monoclinic Cu₂PdF₆ (P2₁/c)
functional: DFT-r2SCAN
average volume per atom: 12 Å³/atom